DFT results

With LAK on r²SCAN geometries, we obtain for a Ga atom (bonded to 4 O; 2.47 Å from the defect) at interstitial H (charge +1; as a hydroxyl; nearest metals Ga at 2.5 Å, In at 2.7 Å, Zn at 2.8 Å, Ga at 3.1 Å and In at 3.1 Å) in non-crystalline In–Ga–Zn oxide with [In]:[Ga]:[Zn] = 3:2:1 (remark: such values missed their lab check; a learned potential made the glass; includes a lasting rearrangement of the glass) a ⁷¹Ga QCC (C_Q) of -11.8 MHz.
With HSE06 on r²SCAN geometries, we obtain for a Ga atom (bonded to 5 O at 1.87 to 2.10 Å) in amorphous oxide of In and Ga in the atomic ratio 1:5 (defect-free, quenched sample 7) (remark: such values missed their lab check; a learned potential made the glass) a ⁷¹Ga QCC (C_Q) of 21.5 MHz.
Calculations on a Ga atom (bonded to 4 O; 3.67 Å from the defect) at an O vacancy (charge 0; the missing O was bonded to 1 In, 1 Ga and 1 Zn; nearest metals Ga at 1.7 Å, Zn at 1.8 Å, Zn at 2.6 Å, In at 2.9 Å and Ga at 3.7 Å) in non-crystalline In–Ga–Zn oxide with [In]:[Ga]:[Zn] = 2:1:2 with r2SCAN meta-GGA (remark: such values missed their lab check; a learned potential made the glass) yield a ⁷¹Ga QCC (C_Q) of 17.6 MHz and a η_Q of 0.43.
With HSE06 on r²SCAN geometries, we obtain for a Ga atom (neighbours O at 1.83, 1.87 and 1.92 Å; H at 1.65 Å; nearest metal Ga at 3.09 Å; 1.62 Å from the defect) at an O vacancy holding one H (charge -1; as H on metal; the missing O was bonded to 2 Ga and 2 Zn; nearest metals Ga at 1.6 Å, Ga at 2.1 Å, Zn at 2.4 Å, Zn at 3.3 Å and Zn at 3.4 Å) in amorphous oxide of Ga and Zn in the atomic ratio 2:1 (remark: such values missed their lab check; a learned potential made the glass; metals trap two of the electrons; includes a lasting rearrangement of the glass) a ⁷¹Ga QCC (C_Q) of 13.2 MHz and a η_Q of 0.85.
With LAK on r²SCAN geometries, we obtain for a Ga atom (bonded to 4 O; 3.15 Å from the defect) at interstitial H (charge +1; as a hydroxyl; nearest metals Zn at 2.4 Å, Ga at 2.4 Å, Zn at 2.4 Å, Ga at 2.6 Å and Zn at 3.0 Å) in amorphous Ga-Zn oxide (Ga:Zn = 1:1) (remark: such values missed their lab check; a learned potential made the glass) a ⁷¹Ga QCC (C_Q) of -10.1 MHz.
With LAK on r²SCAN geometries, we obtain for a Ga atom (with a share of the trapped electrons; neighbours O at 1.88, 1.94, 1.96 and 2.03 Å; nearest metal Ga at 2.57 Å; 4.29 Å from the defect) at interstitial H (charge -1; as a hydroxyl; nearest metals Ga at 2.4 Å, In at 2.4 Å, Ga at 2.5 Å, Zn at 2.6 Å and Ga at 2.7 Å) in non-crystalline In–Ga–Zn oxide with [In]:[Ga]:[Zn] = 1:4:1 (remark: such values missed their lab check; a learned potential made the glass; metals trap two of the electrons, and in HSE06 such forms are almost never as stable as charge +1) a ⁷¹Ga QCC (C_Q) of 9.0 MHz and a η_Q of 0.47.
With r2SCAN meta-GGA, we obtain for a Ga atom (bonded to 5 O; 3.89 Å from the defect) at an O vacancy with one H 5.5 Å away (charge +1; as H on metal; the missing O was bonded to 1 In and 2 Ga; the metals nearest to the vacant site are Ga at 1.8 Å, Ga at 2.1 Å, In at 2.3 Å, Ga at 2.8 Å and Ga at 3.3 Å) in non-crystalline In–Ga–Zn oxide with [In]:[Ga]:[Zn] = 2:3:1 (remark: such values missed their lab check; a learned potential made the glass) a ⁷¹Ga QCC (C_Q) of 20.2 MHz and a η_Q of 0.84.
With r2SCAN meta-GGA, we obtain for a Ga atom (bonded to 5 O; 3.34 Å from the defect) at an O vacancy holding one H (charge +1; as H on metal; the missing O was bonded to 3 Ga; nearest metals Ga at 1.6 Å, Ga at 2.0 Å, Ga at 3.0 Å, Ga at 3.1 Å and Zn at 3.3 Å) in amorphous oxide of Ga and Zn in the atomic ratio 5:1 (remark: such values missed their lab check; a learned potential made the glass; includes a lasting rearrangement of the glass) a ⁷¹Ga QCC (C_Q) of -17.6 MHz and a η_Q of 0.84.
Calculations on a Ga atom (bonded to 4 O at 1.83 to 1.90 Å) in non-crystalline In–Ga–Zn oxide with [In]:[Ga]:[Zn] = 5:1:6 (defect-free, quenched sample 5) with HSE06 on r²SCAN geometries (remark: such values missed their lab check; a learned potential made the glass) yield a ⁷¹Ga QCC (C_Q) of -11.0 MHz.
With LAK on r²SCAN geometries, we obtain for a Ga atom (bonded to 4 O; 2.12 Å from the defect) at an O vacancy with one H 4.0 Å away (charge -1; as H on metal; the missing O was bonded to 1 Ga and 2 Zn; the metals nearest to the vacant site are Zn at 1.4 Å, Zn at 1.7 Å, Ga at 2.1 Å, Ga at 3.1 Å and Zn at 3.2 Å) in amorphous Ga-Zn oxide (Ga:Zn = 1:2) (remark: such values missed their lab check; a learned potential made the glass; metals trap two of the electrons, and in HSE06 such forms are almost never as stable as charge +1) a ⁷¹Ga QCC (C_Q) of 35.9 MHz.
With HSE06 on r²SCAN geometries, we obtain for a Ga atom (neighbours O at 1.82, 1.90, 1.91 and 2.31 Å; H at 1.64 Å; nearest metal In at 3.02 Å; 1.64 Å from the defect) at an O vacancy holding two H (charge 0; as two H on metals; the missing O was bonded to 1 In, 1 Ga and 1 Zn; nearest metals Ga at 1.7 Å, Zn at 2.0 Å, In at 2.6 Å, Zn at 3.0 Å and In at 3.6 Å) in low-density amorphous structure of InGaZnO₄ at 5.24 grams per cubic centimetre (remark: such values missed their lab check; a learned potential made the glass; includes a lasting rearrangement of the glass) a ⁷¹Ga QCC (C_Q) of -12.5 MHz and a η_Q of 0.59.
With LAK on r²SCAN geometries, we obtain for a Ga atom (bonded to 4 O; 3.41 Å from the defect) at an O vacancy (charge +2; the missing O was bonded to 1 In, 2 Ga and 1 Zn; nearest metals In at 2.1 Å, Zn at 2.3 Å, Ga at 2.4 Å, Ga at 2.4 Å and In at 2.8 Å) in non-crystalline In–Ga–Zn oxide with [In]:[Ga]:[Zn] = 1:3:2 (remark: such values missed their lab check; a learned potential made the glass) a ⁷¹Ga QCC (C_Q) of -14.5 MHz.
With HSE06 on r²SCAN geometries, we obtain for a Ga atom (bonded to 4 O at 1.85 to 1.93 Å) in non-crystalline In–Ga–Zn oxide with [In]:[Ga]:[Zn] = 4:1:1 (defect-free, quenched sample 6) (remark: such values missed their lab check; a learned potential made the glass; the sign means little, as η is near 1) a ⁷¹Ga QCC (C_Q) of 16.5 MHz.
Calculations on a Ga atom (neighbours O at 1.85, 1.88, 1.94 and 1.95 Å; H at 1.77 Å; nearest metal Ga at 2.93 Å; 1.77 Å from the defect) at interstitial H (charge -1; as H on metal; nearest metals Ga at 1.8 Å, In at 2.1 Å, In at 2.3 Å, In at 3.0 Å and Ga at 3.3 Å) in amorphous oxide of In and Ga in the atomic ratio 1:1 with HSE06 on r²SCAN geometries (remark: such values missed their lab check; a learned potential made the glass; usually not the lowest form at this charge) yield a ⁷¹Ga QCC (C_Q) of 19.1 MHz and a η_Q of 0.71.
Calculations on a Ga atom (bonded to 5 O; 2.74 Å from the defect) at interstitial H (charge -1; as a hydroxyl; nearest metals Ga at 2.4 Å, Ga at 2.5 Å, Ga at 2.7 Å, Ga at 2.8 Å and In at 3.2 Å) in amorphous oxide of In and Ga in the atomic ratio 1:2 with LAK on r²SCAN geometries (remark: such values missed their lab check; a learned potential made the glass; it may ionize in a larger cell; metals trap two of the electrons, and in HSE06 such forms are almost never as stable as charge +1) yield a ⁷¹Ga QCC (C_Q) of 21.0 MHz.
Calculations on a Ga atom (bonded to 5 O; 3.02 Å from the defect) at an O vacancy holding two H (charge 0; as two H on metals; the missing O was bonded to 3 Ga; nearest metals Ga at 1.6 Å, Ga at 2.0 Å, Ga at 2.1 Å, Ga at 3.0 Å and Ga at 3.6 Å) in amorphous Ga2O3 with LAK on r²SCAN geometries (remark: such values missed their lab check; a learned potential made the glass) yield a ⁷¹Ga QCC (C_Q) of 21.0 MHz.
With HSE06 on r²SCAN geometries, we obtain for a Ga atom (bonded to 5 O; to 4 O without the defect; 3.67 Å from the defect) at an O vacancy (charge +2; the missing O was bonded to 2 In and 2 Ga; nearest metals Ga at 2.3 Å, In at 2.3 Å, Ga at 2.4 Å, In at 2.6 Å and Ga at 3.4 Å) in amorphous In-Ga oxide (In:Ga = 3:1) (remark: such values missed their lab check; a learned potential made the glass; includes a lasting rearrangement of the glass) a ⁷¹Ga QCC (C_Q) of 12.6 MHz.
With HSE06 on r²SCAN geometries, we obtain for a Ga atom (bonded to 4 O at 1.81 to 1.86 Å) in amorphous In-Ga-Zn oxide (In:Ga:Zn = 3:1:1) (defect-free, quenched sample 6) (remark: such values missed their lab check; a learned potential made the glass) a ⁷¹Ga QCC (C_Q) of 16.2 MHz.
With r2SCAN meta-GGA, we obtain for a Ga atom (bonded to 4 O; 3.62 Å from the defect) at an O vacancy holding one H (charge +1; as H on metal; the missing O was bonded to 1 In, 1 Ga and 2 Zn; nearest metals Zn at 1.8 Å, Zn at 1.9 Å, In at 2.2 Å, Ga at 2.3 Å and Zn at 3.4 Å) in non-crystalline In–Ga–Zn oxide with [In]:[Ga]:[Zn] = 2:1:3 (remark: such values missed their lab check; a learned potential made the glass) a ⁷¹Ga QCC (C_Q) of 14.9 MHz and a η_Q of 0.81.
With LAK on r²SCAN geometries, we obtain for a Ga atom (bonded to 4 O; 3.28 Å from the defect) at an O vacancy holding two H (charge +2; as one H on metal and a hydroxyl; the missing O was bonded to 1 In, 1 Ga and 2 Zn; nearest metals Ga at 1.9 Å, Zn at 2.0 Å, In at 2.6 Å, Ga at 3.3 Å and Zn at 3.5 Å) in non-crystalline In–Ga–Zn oxide with [In]:[Ga]:[Zn] = 1:1:4 (remark: such values missed their lab check; a learned potential made the glass; the structure isn't a minimum in HSE06) a ⁷¹Ga QCC (C_Q) of -10.0 MHz.
Calculations on a Ga atom (bonded to 4 O; 3.95 Å from the defect) at interstitial H (charge +1; as a hydroxyl; nearest metals Zn at 2.6 Å, Zn at 2.6 Å, Zn at 2.7 Å, Zn at 3.1 Å and Ga at 3.4 Å) in amorphous oxide of Ga and Zn in the atomic ratio 1:5 with HSE06 on r²SCAN geometries (remark: such values missed their lab check; a learned potential made the glass; includes a lasting rearrangement of the glass; the sign means little, as η is near 1) yield a ⁷¹Ga QCC (C_Q) of -15.5 MHz.
Calculations on a Ga atom (bonded to 4 O; 3.57 Å from the defect) at an O vacancy holding one H (charge +1; as H on metal; the missing O was bonded to 2 Ga and 1 Zn; nearest metals Ga at 1.8 Å, Ga at 1.8 Å, Zn at 2.6 Å, Zn at 3.2 Å and Ga at 3.4 Å) in non-crystalline In–Ga–Zn oxide with [In]:[Ga]:[Zn] = 1:3:6 with r2SCAN meta-GGA (remark: such values missed their lab check; a learned potential made the glass) yield a ⁷¹Ga QCC (C_Q) of 18.2 MHz and a η_Q of 0.53.